DFT results

1. the gas-phase silylation Ti(CH3)2Cp2 + SiH4 → Ti(SiH3)(CH3)Cp2 + CH4: ωB97X-D3(BJ) singlet TS entropy relative to isolated reactants (T = 298 K, p = 1 bar) -172.3 J/(mol K), ΔZPVE from the separated reactants to the singlet TS 14.9 kJ/mol
2. protonolysis channel of the gas-phase IrCl3 + HN(CH3)2 reaction leading to Ir(N(CH3)2)Cl2 + HCl: ωB97X-D3(BJ) entropy of activation along the spin-triplet route from free reactants at 298 K (1 bar standard state) -167.9 J/(mol K), zero-point correction to the triplet barrier height measured from the separated reactants -10.2 kJ/mol
3. the gas-phase protolysis Rh(Me-amd)(CO)2 + N2H4 → Rh(NH2NH)(CO)2 + HMe-amd, HMe-amd: N,N'-dimethylacetamidine, Me-amd: N,N'-dimethylacetamidinate: ωB97X-D3(BJ) singlet TS entropy relative to isolated reactants (T = 298 K, p = 1 bar) -179.0 J/(mol K), ΔZPVE from the separated reactants to the singlet TS -2.7 kJ/mol
4. the gas-phase silylation CrO2Cl2 + Si2Cl6 → CrO2(SiCl3)Cl + SiCl4: ωB97X-D3(BJ) singlet TS entropy relative to isolated reactants (T = 298 K, p = 1 bar) -190.4 J/(mol K), ΔZPVE from the separated reactants to the singlet TS 1.6 kJ/mol